Relaxed structures from a DFT study of acetic acid adsorbed on GaN(10-10), with one NH2 on each top Ga and one H on each top N

They can include metastable forms and reference structures, such as a clean host or a free molecule. Learned potentials proposed many of the starting structures, and made any amorphous part.

A slab (C2Ga48H40N60O2), relaxed in r2SCAN+rVV10 with the first 72 atoms held:
152
Lattice="10.8451 0 0 -4.9375 9.0948 0 0 0 35" pbc="T T F"
H 2.153 0.94 5
H 4.947 2.454 5.001
H 7.739 3.969 5
H -0.313 5.485 5.001
H 2.476 7.003 5
H 5.271 8.517 5.001
H 4.32 0.944 5.148
H 7.113 2.458 5.148
H -0.94 3.975 5.149
H 1.854 5.49 5.149
H 4.644 7.007 5.148
H -3.407 8.523 5.148
N 1.445 0.383 5.471
N 4.237 1.899 5.471
N 7.03 3.414 5.471
N -1.023 4.93 5.472
N 1.769 6.446 5.472
N 4.561 7.962 5.471
H 8.385 1.216 6.479
H 0.332 2.733 6.479
H 3.125 4.248 6.479
H 5.918 5.764 6.479
H -2.135 7.279 6.479
H 0.656 8.796 6.479
Ga 1.394 0.711 7.309
Ga 4.186 2.227 7.309
Ga 6.979 3.743 7.309
Ga -1.074 5.258 7.309
Ga 1.718 6.775 7.31
Ga 4.51 8.29 7.309
N 8.537 0.934 7.448
N 0.484 2.45 7.448
N 3.276 3.966 7.448
N 6.068 5.481 7.448
N -1.985 6.997 7.448
N 0.807 8.513 7.448
Ga 6.809 0.778 8.312
N 3.084 0.95 8.274
Ga -1.244 2.294 8.312
N 5.876 2.466 8.274
Ga 1.548 3.81 8.312
N 8.668 3.982 8.274
Ga 4.341 5.326 8.312
N 0.615 5.498 8.275
Ga -3.712 6.841 8.312
N 3.407 7.013 8.274
Ga -0.92 8.357 8.312
N 6.199 8.529 8.274
N 7.122 0.198 10.128
Ga 2.789 1.514 10.105
N -0.93 1.714 10.127
Ga 5.582 3.03 10.106
N 1.862 3.23 10.127
Ga 8.374 4.546 10.106
N 4.654 4.745 10.127
Ga 0.321 6.062 10.106
N -3.399 6.261 10.127
Ga 3.113 7.577 10.106
N -0.607 7.777 10.128
Ga 5.905 9.093 10.105
Ga 5.421 0.001 11.048
N 1.697 0.198 11.031
Ga 8.213 1.517 11.047
N 4.489 1.714 11.031
Ga 0.16 3.033 11.048
N 7.282 3.229 11.032
Ga 2.952 4.549 11.048
N -0.771 4.745 11.031
Ga 5.745 6.064 11.048
N 2.021 6.261 11.031
Ga -2.309 7.58 11.048
N 4.813 7.777 11.031
Ga 1.395 0.76 12.865
N 8.516 0.956 12.879
Ga 4.184 2.27 12.862
N 0.466 2.472 12.876
Ga 6.979 3.789 12.863
N 3.254 3.983 12.874
Ga -1.071 5.307 12.864
N 6.05 5.502 12.874
Ga 1.715 6.821 12.867
N -2.001 7.019 12.875
Ga 4.509 8.34 12.864
N 0.786 8.532 12.88
Ga 6.818 0.749 13.805
N 3.096 0.953 13.788
Ga -1.232 2.274 13.797
N 5.888 2.464 13.779
Ga 1.555 3.79 13.803
N -2.164 3.987 13.782
Ga 4.343 5.306 13.781
N 0.624 5.504 13.796
Ga -3.702 6.827 13.786
N 3.418 7.02 13.786
Ga -0.912 8.333 13.81
N 6.209 8.537 13.788
Ga -0.009 0.023 15.612
N 7.119 0.186 15.64
Ga 2.777 1.526 15.609
N -0.931 1.718 15.624
Ga 5.564 3.04 15.589
N 1.859 3.225 15.626
Ga -2.467 4.574 15.595
N 4.649 4.74 15.607
Ga 0.313 6.081 15.623
N -3.399 6.266 15.614
Ga 3.106 7.585 15.614
N -0.614 7.775 15.64
N 7.292 3.214 16.448
N 1.712 0.17 16.485
N 4.505 1.687 16.485
N -0.756 4.716 16.494
Ga 5.747 6.047 16.493
N 2.039 6.223 16.474
N 4.835 7.751 16.477
Ga 8.228 1.483 16.571
Ga 0.178 2.993 16.603
Ga 2.967 4.505 16.584
Ga -2.294 7.549 16.61
Ga 0.498 9.059 16.619
H 1.54 0.547 17.424
H 4.341 2.059 17.424
H 7.138 3.468 17.421
H -0.981 5.064 17.433
H 4.648 8.028 17.447
H 1.964 6.509 17.453
N 0.563 2.337 18.322
N 3.407 3.971 18.34
N 8.537 1.037 18.361
N 6.011 5.523 18.361
N -2.085 6.86 18.353
N 0.596 8.514 18.406
H -0.136 1.667 18.638
H 5.435 4.702 18.577
H 6.996 5.375 18.584
H 7.778 0.482 18.741
H 2.789 3.23 18.662
H -1.184 7.209 18.69
H 1.434 8.028 18.725
H 8.647 1.837 18.975
H 0.639 3.044 19.044
H 3.262 4.763 18.965
H 5.661 6.332 19.014
O 3.216 6.971 19.049
H -2.771 7.247 18.998
H 5.321 0.142 19.084
O 5.214 7.431 19.935
C 3.952 7.49 19.934
H 2.254 8.417 20.921
C 3.308 8.209 21.102
H 8.788 0.033 21.32
H 3.385 7.57 21.985

A slab (C2Ga48H40N60O2), relaxed in r2SCAN+rVV10 with the first 72 atoms held:
152
Lattice="10.8451 0 0 -4.9375 9.0948 0 0 0 35" pbc="T T F"
H 2.153 0.94 5
H 4.947 2.454 5.001
H 7.739 3.969 5
H -0.313 5.485 5.001
H 2.476 7.003 5
H 5.271 8.517 5.001
H 4.32 0.944 5.148
H 7.113 2.458 5.148
H -0.94 3.975 5.149
H 1.854 5.49 5.149
H 4.644 7.007 5.148
H -3.407 8.523 5.148
N 1.445 0.383 5.471
N 4.237 1.899 5.471
N 7.03 3.414 5.471
N -1.023 4.93 5.472
N 1.769 6.446 5.472
N 4.561 7.962 5.471
H 8.385 1.216 6.479
H 0.332 2.733 6.479
H 3.125 4.248 6.479
H 5.918 5.764 6.479
H -2.135 7.279 6.479
H 0.656 8.796 6.479
Ga 1.394 0.711 7.309
Ga 4.186 2.227 7.309
Ga 6.979 3.743 7.309
Ga -1.074 5.258 7.309
Ga 1.718 6.775 7.31
Ga 4.51 8.29 7.309
N 8.537 0.934 7.448
N 0.484 2.45 7.448
N 3.276 3.966 7.448
N 6.068 5.481 7.448
N -1.985 6.997 7.448
N 0.807 8.513 7.448
Ga 6.809 0.778 8.312
N 3.084 0.95 8.274
Ga -1.244 2.294 8.312
N 5.876 2.466 8.274
Ga 1.548 3.81 8.312
N 8.668 3.982 8.274
Ga 4.341 5.326 8.312
N 0.615 5.498 8.275
Ga -3.712 6.841 8.312
N 3.407 7.013 8.274
Ga -0.92 8.357 8.312
N 6.199 8.529 8.274
N 7.122 0.198 10.128
Ga 2.789 1.514 10.105
N -0.93 1.714 10.127
Ga 5.582 3.03 10.106
N 1.862 3.23 10.127
Ga 8.374 4.546 10.106
N 4.654 4.745 10.127
Ga 0.321 6.062 10.106
N -3.399 6.261 10.127
Ga 3.113 7.577 10.106
N -0.607 7.777 10.128
Ga 5.905 9.093 10.105
Ga 5.421 0.001 11.048
N 1.697 0.198 11.031
Ga 8.213 1.517 11.047
N 4.489 1.714 11.031
Ga 0.16 3.033 11.048
N 7.282 3.229 11.032
Ga 2.952 4.549 11.048
N -0.771 4.745 11.031
Ga 5.745 6.064 11.048
N 2.021 6.261 11.031
Ga -2.309 7.58 11.048
N 4.813 7.777 11.031
Ga 1.392 0.758 12.867
N 8.521 0.957 12.877
Ga 4.185 2.277 12.864
N 0.462 2.47 12.88
Ga 6.979 3.791 12.865
N 3.255 3.988 12.879
Ga -1.077 5.301 12.862
N 6.051 5.504 12.875
Ga 1.719 6.82 12.862
N -2.007 7.015 12.873
Ga 4.514 8.339 12.864
N 0.79 8.534 12.874
Ga 6.819 0.763 13.786
N 3.095 0.958 13.785
Ga 9.611 2.27 13.811
N 5.886 2.472 13.787
Ga 1.558 3.781 13.807
N 8.68 3.984 13.787
Ga 4.352 5.305 13.798
N 0.628 5.496 13.777
Ga 7.139 6.822 13.801
N 3.421 7.02 13.782
Ga -0.919 8.339 13.78
N 6.209 8.537 13.796
Ga -0.005 0.016 15.625
N 7.123 0.203 15.617
Ga 2.784 1.524 15.615
N 9.912 1.711 15.646
Ga 5.573 3.052 15.611
N 1.86 3.22 15.641
Ga 8.359 4.561 15.606
N 4.655 4.748 15.623
Ga 0.302 6.074 15.586
N 7.441 6.259 15.624
Ga 3.115 7.604 15.595
N -0.613 7.774 15.604
N 2.028 6.247 16.442
N 1.719 0.16 16.475
N 4.51 1.688 16.481
N 7.296 3.2 16.484
N -0.762 4.722 16.473
N 4.83 7.744 16.495
Ga 0.484 9.078 16.497
Ga 8.228 1.489 16.6
Ga 0.18 3.008 16.616
Ga 2.972 4.517 16.578
Ga 5.764 6.019 16.6
Ga -2.292 7.535 16.584
H 4.325 1.98 17.448
H 7.124 3.582 17.422
H -0.905 5.082 17.421
H 1.874 6.493 17.419
H 4.603 8.079 17.436
H 1.653 0.453 17.454
N 6.161 5.354 18.315
N -1.856 7.006 18.339
N 8.431 0.801 18.351
N 0.46 2.71 18.429
N 3.262 4.068 18.365
N 0.73 8.554 18.364
H 5.477 4.674 18.639
H 0.148 7.734 18.576
H 1.71 8.404 18.602
H 9.355 1.032 18.707
H 2.393 3.692 18.744
H -2.455 6.25 18.659
H 1.067 1.968 18.772
H 3.507 4.865 18.944
H 5.305 0.281 19.001
H 7.78 1.219 19.012
H 6.248 6.053 19.044
H -2.014 7.796 18.965
O 2.834 0.856 19.093
H -0.309 2.856 19.066
C 3.593 1.444 19.913
O 4.857 1.408 19.864
H 1.984 2.573 20.821
C 2.978 2.204 21.069
H 3.626 3.023 21.375
H 2.883 1.516 21.913

A slab (C2Ga48H40N60O2), relaxed in r2SCAN+rVV10 with the first 72 atoms held:
152
Lattice="10.8451 0 0 -4.9375 9.0948 0 0 0 35" pbc="T T F"
H 2.153 0.94 5
H 4.947 2.454 5.001
H 7.739 3.969 5
H -0.313 5.485 5.001
H 2.476 7.003 5
H 5.271 8.517 5.001
H 4.32 0.944 5.148
H 7.113 2.458 5.148
H -0.94 3.975 5.149
H 1.854 5.49 5.149
H 4.644 7.007 5.148
H -3.407 8.523 5.148
N 1.445 0.383 5.471
N 4.237 1.899 5.471
N 7.03 3.414 5.471
N -1.023 4.93 5.472
N 1.769 6.446 5.472
N 4.561 7.962 5.471
H 8.385 1.216 6.479
H 0.332 2.733 6.479
H 3.125 4.248 6.479
H 5.918 5.764 6.479
H -2.135 7.279 6.479
H 0.656 8.796 6.479
Ga 1.394 0.711 7.309
Ga 4.186 2.227 7.309
Ga 6.979 3.743 7.309
Ga -1.074 5.258 7.309
Ga 1.718 6.775 7.31
Ga 4.51 8.29 7.309
N 8.537 0.934 7.448
N 0.484 2.45 7.448
N 3.276 3.966 7.448
N 6.068 5.481 7.448
N -1.985 6.997 7.448
N 0.807 8.513 7.448
Ga 6.809 0.778 8.312
N 3.084 0.95 8.274
Ga -1.244 2.294 8.312
N 5.876 2.466 8.274
Ga 1.548 3.81 8.312
N 8.668 3.982 8.274
Ga 4.341 5.326 8.312
N 0.615 5.498 8.275
Ga -3.712 6.841 8.312
N 3.407 7.013 8.274
Ga -0.92 8.357 8.312
N 6.199 8.529 8.274
N 7.122 0.198 10.128
Ga 2.789 1.514 10.105
N -0.93 1.714 10.127
Ga 5.582 3.03 10.106
N 1.862 3.23 10.127
Ga 8.374 4.546 10.106
N 4.654 4.745 10.127
Ga 0.321 6.062 10.106
N -3.399 6.261 10.127
Ga 3.113 7.577 10.106
N -0.607 7.777 10.128
Ga 5.905 9.093 10.105
Ga 5.421 0.001 11.048
N 1.697 0.198 11.031
Ga 8.213 1.517 11.047
N 4.489 1.714 11.031
Ga 0.16 3.033 11.048
N 7.282 3.229 11.032
Ga 2.952 4.549 11.048
N -0.771 4.745 11.031
Ga 5.745 6.064 11.048
N 2.021 6.261 11.031
Ga -2.309 7.58 11.048
N 4.813 7.777 11.031
Ga 1.395 0.761 12.866
N 8.515 0.957 12.877
Ga 4.187 2.276 12.868
N 0.465 2.472 12.88
Ga 6.975 3.785 12.866
N 3.258 3.988 12.879
Ga -1.075 5.304 12.861
N 6.047 5.498 12.872
Ga 1.721 6.821 12.862
N -2.004 7.018 12.874
Ga 4.507 8.339 12.862
N 0.792 8.534 12.874
Ga 6.815 0.76 13.805
N 3.094 0.959 13.793
Ga 9.61 2.27 13.801
N 5.885 2.473 13.797
Ga 1.563 3.783 13.809
N 8.68 3.984 13.784
Ga 4.351 5.304 13.805
N 0.628 5.496 13.776
Ga 7.133 6.82 13.779
N 3.42 7.018 13.784
Ga -0.91 8.346 13.781
N 6.209 8.535 13.784
Ga 10.827 0.016 15.605
N 7.118 0.198 15.627
Ga 2.796 1.533 15.628
N 9.913 1.714 15.634
Ga 5.566 3.042 15.628
N 1.867 3.226 15.644
Ga 8.356 4.556 15.596
N 4.658 4.748 15.63
Ga 0.325 6.086 15.585
N 7.436 6.255 15.608
Ga 3.109 7.601 15.604
N -0.604 7.778 15.607
N 1.706 0.169 16.467
N 4.516 1.676 16.498
N 7.3 3.203 16.49
N -0.76 4.735 16.46
N 2.036 6.239 16.46
Ga -2.302 7.571 16.462
N 4.831 7.75 16.485
Ga 8.232 1.476 16.598
Ga 0.176 3.007 16.593
Ga 2.974 4.519 16.61
Ga 5.754 6.033 16.595
Ga 0.507 9.055 16.609
H 7.144 3.555 17.438
H -0.893 5.024 17.428
H 1.807 6.554 17.406
H 4.61 8.116 17.42
H 1.588 0.374 17.469
H 4.315 1.962 17.464
N 8.532 0.79 18.324
N 0.751 8.308 18.324
N 0.432 2.75 18.422
N 3.379 4.038 18.373
N 6.207 5.496 18.352
N -2.118 7.092 18.368
H -2.556 6.193 18.582
H 1.723 8.348 18.617
H 9.373 1.174 18.744
H 2.607 3.48 18.739
H 5.566 4.76 18.653
H -1.138 7.154 18.66
H 0.545 1.805 18.776
H -2.662 7.836 18.879
H 7.777 0.98 18.975
H -0.249 3.212 19.013
H 3.431 4.853 18.977
H 6.078 6.25 19.024
H 0.218 8.865 18.992
O 3.457 0.797 19.111
O 1.398 0.049 19.497
C 2.416 0.761 19.802
H 3.052 2.398 21.047
C 2.347 1.57 21.079
H 1.335 1.927 21.259
H 2.617 0.917 21.913

A slab (C2Ga48H40N60O2), relaxed in r2SCAN+rVV10 with the first 72 atoms held:
152
Lattice="10.8451 0 0 -4.9375 9.0948 0 0 0 35" pbc="T T F"
H 2.153 0.94 5
H 4.947 2.454 5.001
H 7.739 3.969 5
H -0.313 5.485 5.001
H 2.476 7.003 5
H 5.271 8.517 5.001
H 4.32 0.944 5.148
H 7.113 2.458 5.148
H -0.94 3.975 5.149
H 1.854 5.49 5.149
H 4.644 7.007 5.148
H -3.407 8.523 5.148
N 1.445 0.383 5.471
N 4.237 1.899 5.471
N 7.03 3.414 5.471
N -1.023 4.93 5.472
N 1.769 6.446 5.472
N 4.561 7.962 5.471
H 8.385 1.216 6.479
H 0.332 2.733 6.479
H 3.125 4.248 6.479
H 5.918 5.764 6.479
H -2.135 7.279 6.479
H 0.656 8.796 6.479
Ga 1.394 0.711 7.309
Ga 4.186 2.227 7.309
Ga 6.979 3.743 7.309
Ga -1.074 5.258 7.309
Ga 1.718 6.775 7.31
Ga 4.51 8.29 7.309
N 8.537 0.934 7.448
N 0.484 2.45 7.448
N 3.276 3.966 7.448
N 6.068 5.481 7.448
N -1.985 6.997 7.448
N 0.807 8.513 7.448
Ga 6.809 0.778 8.312
N 3.084 0.95 8.274
Ga -1.244 2.294 8.312
N 5.876 2.466 8.274
Ga 1.548 3.81 8.312
N 8.668 3.982 8.274
Ga 4.341 5.326 8.312
N 0.615 5.498 8.275
Ga -3.712 6.841 8.312
N 3.407 7.013 8.274
Ga -0.92 8.357 8.312
N 6.199 8.529 8.274
N 7.122 0.198 10.128
Ga 2.789 1.514 10.105
N -0.93 1.714 10.127
Ga 5.582 3.03 10.106
N 1.862 3.23 10.127
Ga 8.374 4.546 10.106
N 4.654 4.745 10.127
Ga 0.321 6.062 10.106
N -3.399 6.261 10.127
Ga 3.113 7.577 10.106
N -0.607 7.777 10.128
Ga 5.905 9.093 10.105
Ga 5.421 0.001 11.048
N 1.697 0.198 11.031
Ga 8.213 1.517 11.047
N 4.489 1.714 11.031
Ga 0.16 3.033 11.048
N 7.282 3.229 11.032
Ga 2.952 4.549 11.048
N -0.771 4.745 11.031
Ga 5.745 6.064 11.048
N 2.021 6.261 11.031
Ga -2.309 7.58 11.048
N 4.813 7.777 11.031
Ga 1.398 0.761 12.863
N 8.518 0.956 12.875
Ga 4.186 2.274 12.866
N 0.467 2.473 12.878
Ga 6.979 3.79 12.866
N 3.255 3.985 12.878
Ga -1.073 5.306 12.863
N 6.049 5.502 12.882
Ga 1.714 6.821 12.861
N -2.005 7.017 12.878
Ga 4.511 8.338 12.861
N 0.783 8.534 12.876
Ga 6.812 0.764 13.791
N 3.095 0.96 13.79
Ga -1.235 2.276 13.797
N 5.885 2.478 13.787
Ga 1.557 3.789 13.805
N -2.164 3.991 13.787
Ga 4.346 5.296 13.797
N 0.625 5.501 13.785
Ga -3.7 6.818 13.798
N 3.421 7.011 13.773
Ga -0.918 8.34 13.802
N -4.63 8.53 13.777
Ga 0 0.033 15.59
N 7.107 0.197 15.608
Ga 2.784 1.532 15.62
N -0.93 1.719 15.619
Ga 5.588 3.034 15.623
N 1.867 3.238 15.638
Ga 8.376 4.541 15.616
N 4.648 4.737 15.645
Ga 0.299 6.081 15.602
N 7.442 6.244 15.645
Ga 3.089 7.608 15.578
N -0.631 7.768 15.624
N 4.817 7.772 16.446
N 1.717 0.161 16.479
N 4.506 1.685 16.472
N 7.31 3.192 16.478
N -0.746 4.71 16.494
Ga 5.732 6.074 16.505
N 2.021 6.259 16.461
Ga 8.227 1.462 16.579
Ga 0.183 2.982 16.598
Ga 2.947 4.544 16.593
Ga -2.304 7.545 16.608
Ga 0.49 9.051 16.58
H 1.499 0.578 17.398
H -0.909 5.059 17.442
H 1.865 6.63 17.404
H 4.631 8.165 17.38
H 4.444 1.972 17.453
H 7.187 3.446 17.471
N 8.582 0.75 18.288
N 0.594 2.242 18.272
N 0.803 8.475 18.341
N 3.253 4.41 18.448
N 5.749 5.716 18.44
N -1.975 6.921 18.355
H 7.798 0.158 18.566
H 4.776 5.363 18.646
H 0.106 7.782 18.609
H -0.194 1.819 18.748
H -2.485 6.1 18.663
H 3.675 3.564 18.821
H 6.409 4.968 18.766
H 1.076 2.848 18.923
H 5.628 0.167 18.978
H 8.639 1.476 18.995
H 2.45 4.649 19.019
H 5.932 6.558 18.975
O 5.52 2.516 19.116
H -2.057 7.613 19.091
O 7.378 3.736 19.353
C 6.562 2.836 19.735
H 6.687 1.053 20.943
C 6.87 2.124 21.039
H 7.892 2.307 21.364
H 6.188 2.499 21.806

A slab (C2Ga48H40N60O2), relaxed in r2SCAN+rVV10 with the first 72 atoms held:
152
Lattice="10.8451 0 0 -4.9375 9.0948 0 0 0 35" pbc="T T F"
H 2.153 0.94 5
H 4.947 2.454 5.001
H 7.739 3.969 5
H -0.313 5.485 5.001
H 2.476 7.003 5
H 5.271 8.517 5.001
H 4.32 0.944 5.148
H 7.113 2.458 5.148
H -0.94 3.975 5.149
H 1.854 5.49 5.149
H 4.644 7.007 5.148
H -3.407 8.523 5.148
N 1.445 0.383 5.471
N 4.237 1.899 5.471
N 7.03 3.414 5.471
N -1.023 4.93 5.472
N 1.769 6.446 5.472
N 4.561 7.962 5.471
H 8.385 1.216 6.479
H 0.332 2.733 6.479
H 3.125 4.248 6.479
H 5.918 5.764 6.479
H -2.135 7.279 6.479
H 0.656 8.796 6.479
Ga 1.394 0.711 7.309
Ga 4.186 2.227 7.309
Ga 6.979 3.743 7.309
Ga -1.074 5.258 7.309
Ga 1.718 6.775 7.31
Ga 4.51 8.29 7.309
N 8.537 0.934 7.448
N 0.484 2.45 7.448
N 3.276 3.966 7.448
N 6.068 5.481 7.448
N -1.985 6.997 7.448
N 0.807 8.513 7.448
Ga 6.809 0.778 8.312
N 3.084 0.95 8.274
Ga -1.244 2.294 8.312
N 5.876 2.466 8.274
Ga 1.548 3.81 8.312
N 8.668 3.982 8.274
Ga 4.341 5.326 8.312
N 0.615 5.498 8.275
Ga -3.712 6.841 8.312
N 3.407 7.013 8.274
Ga -0.92 8.357 8.312
N 6.199 8.529 8.274
N 7.122 0.198 10.128
Ga 2.789 1.514 10.105
N -0.93 1.714 10.127
Ga 5.582 3.03 10.106
N 1.862 3.23 10.127
Ga 8.374 4.546 10.106
N 4.654 4.745 10.127
Ga 0.321 6.062 10.106
N -3.399 6.261 10.127
Ga 3.113 7.577 10.106
N -0.607 7.777 10.128
Ga 5.905 9.093 10.105
Ga 5.421 0.001 11.048
N 1.697 0.198 11.031
Ga 8.213 1.517 11.047
N 4.489 1.714 11.031
Ga 0.16 3.033 11.048
N 7.282 3.229 11.032
Ga 2.952 4.549 11.048
N -0.771 4.745 11.031
Ga 5.745 6.064 11.048
N 2.021 6.261 11.031
Ga -2.309 7.58 11.048
N 4.813 7.777 11.031
Ga 1.391 0.759 12.863
N 8.515 0.954 12.88
Ga 4.187 2.275 12.861
N 0.462 2.471 12.875
Ga 6.982 3.79 12.862
N 3.255 3.987 12.875
Ga -1.073 5.307 12.864
N 6.05 5.501 12.874
Ga 1.718 6.821 12.866
N -2.004 7.019 12.877
Ga 4.511 8.339 12.864
N 0.788 8.533 12.882
Ga 6.821 0.75 13.805
N 3.097 0.952 13.778
Ga 9.609 2.272 13.803
N 5.893 2.464 13.777
Ga 1.551 3.793 13.795
N -2.161 3.988 13.782
Ga 4.348 5.308 13.794
N 0.623 5.509 13.795
Ga 7.137 6.823 13.795
N 3.419 7.022 13.784
Ga -0.914 8.333 13.797
N 6.209 8.537 13.79
Ga 10.826 0.018 15.615
Ga 2.772 1.541 15.588
N 9.897 1.71 15.628
Ga 5.58 3.061 15.586
N 1.847 3.227 15.615
Ga -2.479 4.567 15.599
N 4.651 4.745 15.613
Ga 0.318 6.08 15.622
N -3.4 6.263 15.616
Ga 3.123 7.57 15.617
N -0.617 7.779 15.643
N 7.12 0.177 15.656
N 1.712 0.189 16.477
N 4.504 1.703 16.462
N 7.298 3.209 16.464
N -0.758 4.721 16.489
N 2.037 6.223 16.474
N 4.846 7.74 16.484
Ga 0.483 9.09 16.539
Ga 8.217 1.495 16.61
Ga 0.172 2.985 16.593
Ga 2.968 4.5 16.578
Ga 5.763 6.01 16.596
Ga -2.329 7.559 16.576
H 1.518 0.578 17.409
H 4.325 2.11 17.388
H 7.116 3.601 17.397
H -0.916 5.034 17.448
H 2.033 6.523 17.459
H 4.63 7.982 17.455
N 0.487 2.319 18.323
N 3.33 3.828 18.299
N 6.187 5.303 18.294
N 8.522 1.046 18.396
N -2.016 7.08 18.385
N 0.41 8.67 18.471
H -0.334 1.776 18.607
H 2.611 3.176 18.601
H 5.425 4.681 18.567
H -2.472 6.196 18.603
H -0.309 7.927 18.591
H 8.181 0.14 18.699
H 4.975 0.393 18.95
O 3.334 6.904 18.872
H 0.61 3.036 19.031
H 3.341 4.597 18.965
H 6.18 6.029 19.005
H -2.44 7.746 19.026
H 8.161 1.717 19.066
H 1.249 8.395 19.085
C 3.078 7.268 20.058
O 2.173 8.086 20.36
H 4.296 5.717 20.952
C 3.947 6.725 21.175
H 4.827 7.369 21.262
H 3.422 6.748 22.127

A slab (C2Ga48H40N60O2), relaxed in r2SCAN+rVV10 with the first 72 atoms held:
152
Lattice="10.8451 0 0 -4.9375 9.0948 0 0 0 35" pbc="T T F"
H 2.153 0.94 5
H 4.947 2.454 5.001
H 7.739 3.969 5
H -0.313 5.485 5.001
H 2.476 7.003 5
H 5.271 8.517 5.001
H 4.32 0.944 5.148
H 7.113 2.458 5.148
H -0.94 3.975 5.149
H 1.854 5.49 5.149
H 4.644 7.007 5.148
H -3.407 8.523 5.148
N 1.445 0.383 5.471
N 4.237 1.899 5.471
N 7.03 3.414 5.471
N -1.023 4.93 5.472
N 1.769 6.446 5.472
N 4.561 7.962 5.471
H 8.385 1.216 6.479
H 0.332 2.733 6.479
H 3.125 4.248 6.479
H 5.918 5.764 6.479
H -2.135 7.279 6.479
H 0.656 8.796 6.479
Ga 1.394 0.711 7.309
Ga 4.186 2.227 7.309
Ga 6.979 3.743 7.309
Ga -1.074 5.258 7.309
Ga 1.718 6.775 7.31
Ga 4.51 8.29 7.309
N 8.537 0.934 7.448
N 0.484 2.45 7.448
N 3.276 3.966 7.448
N 6.068 5.481 7.448
N -1.985 6.997 7.448
N 0.807 8.513 7.448
Ga 6.809 0.778 8.312
N 3.084 0.95 8.274
Ga -1.244 2.294 8.312
N 5.876 2.466 8.274
Ga 1.548 3.81 8.312
N 8.668 3.982 8.274
Ga 4.341 5.326 8.312
N 0.615 5.498 8.275
Ga -3.712 6.841 8.312
N 3.407 7.013 8.274
Ga -0.92 8.357 8.312
N 6.199 8.529 8.274
N 7.122 0.198 10.128
Ga 2.789 1.514 10.105
N -0.93 1.714 10.127
Ga 5.582 3.03 10.106
N 1.862 3.23 10.127
Ga 8.374 4.546 10.106
N 4.654 4.745 10.127
Ga 0.321 6.062 10.106
N -3.399 6.261 10.127
Ga 3.113 7.577 10.106
N -0.607 7.777 10.128
Ga 5.905 9.093 10.105
Ga 5.421 0.001 11.048
N 1.697 0.198 11.031
Ga 8.213 1.517 11.047
N 4.489 1.714 11.031
Ga 0.16 3.033 11.048
N 7.282 3.229 11.032
Ga 2.952 4.549 11.048
N -0.771 4.745 11.031
Ga 5.745 6.064 11.048
N 2.021 6.261 11.031
Ga -2.309 7.58 11.048
N 4.813 7.777 11.031
Ga 1.395 0.76 12.864
N 8.519 0.954 12.873
Ga 4.187 2.274 12.866
N 0.465 2.472 12.877
Ga 6.98 3.791 12.865
N 3.256 3.986 12.882
Ga -1.078 5.306 12.863
N 6.046 5.501 12.881
Ga 1.718 6.822 12.861
N -2.007 7.018 12.875
Ga 4.513 8.338 12.861
N 0.787 8.534 12.875
Ga 6.817 0.76 13.794
N 3.091 0.961 13.795
Ga 9.605 2.276 13.795
N 5.888 2.474 13.784
Ga 1.554 3.786 13.797
N 8.677 3.99 13.79
Ga 4.353 5.298 13.806
N 0.628 5.5 13.779
Ga 7.14 6.819 13.803
N 3.424 7.011 13.777
Ga -0.917 8.341 13.795
N -4.63 8.535 13.782
Ga -0.011 0.019 15.599
N 7.119 0.197 15.613
Ga 2.787 1.532 15.622
N -0.932 1.715 15.616
Ga 5.591 3.022 15.618
N 1.852 3.232 15.643
Ga 8.357 4.566 15.616
Ga 0.303 6.088 15.588
N 7.428 6.257 15.629
Ga 3.111 7.608 15.586
N -0.622 7.774 15.615
N 4.651 4.725 15.656
N 1.711 0.173 16.489
N 4.505 1.675 16.474
N 7.315 3.192 16.484
Ga 2.952 4.543 16.539
N -0.757 4.737 16.477
N 2.035 6.25 16.462
N 4.829 7.756 16.464
Ga 8.232 1.463 16.596
Ga 0.14 3.011 16.576
Ga 5.748 6.042 16.61
Ga -2.296 7.532 16.593
Ga 0.499 9.047 16.578
H 1.552 0.486 17.448
H -0.951 5.125 17.409
H 1.856 6.657 17.388
H 4.647 8.149 17.397
H 4.502 1.975 17.46
H 7.099 3.434 17.456
N 8.657 0.754 18.294
N -1.981 6.867 18.323
N 0.862 8.375 18.299
N 0.454 2.534 18.385
N 6.053 5.594 18.396
N 2.879 4.122 18.471
H 7.895 0.134 18.567
H -0.002 1.649 18.604
H 2.159 3.379 18.591
H -2.802 6.323 18.607
H 0.143 7.724 18.602
H 5.712 4.689 18.701
O 5.806 2.35 18.873
H 5.811 0.05 18.963
H 8.65 1.481 19.004
H 0.028 3.2 19.025
H 2.508 4.94 18.951
H -1.858 7.583 19.031
H 3.718 3.845 19.084
H 5.695 6.266 19.066
C 5.547 2.716 20.058
O 4.643 3.535 20.358
H 6.76 1.162 20.958
C 6.413 2.172 21.178
H 7.294 2.814 21.267
H 5.885 2.197 22.129
